Formula, Space group, Functional, Compound formation energy per gallium atom in the random phase approximation [eV]
Ti4Ga3, "P6/mmm, No. 191", derived from the RPA on formation and cohesion (on PBEsol's orbitals), -1.08